DFT results

short-circuited MoN(0001)/Ga$_{0.67}$Sc$_{0.33}$N(0001)/MoN(0001) capacitor with a wurtzite film and N-terminated electrodes, 8 cation planes thick, ordered alloy with zigzag chains of the rarer cation, NiAs-type MoN strained to fit the film, abrupt single-domain model, at the interface that the polarization points away from by r2SCAN+rVV10 (remark: not checked against measurements; an electrode reconstructed) → number of contacts from film Sc to electrode Mo, normalized by interface area 10.6 per nm², minimum distance between Sc in the film and Mo in the electrode 3.62 Å, mean interfacial bond length between film Sc and electrode Mo 3.72 Å
wurtzite Al$_{0.67}$Sc$_{0.33}$N(0001) capacitor with short-circuited Mo(110) electrodes, 10 cation planes thick, ordered alloy with zigzag chains of the rarer cation, bcc Mo strained to fit the film, abrupt single-domain model, at the interface that the polarization points toward by r2SCAN+rVV10 (remark: not checked against measurements) → number of contacts from film Sc to electrode Mo, normalized by interface area 15.7 per nm², minimum distance between Sc in the film and Mo in the electrode 2.80 Å, mean interfacial bond length between film Sc and electrode Mo 3.44 Å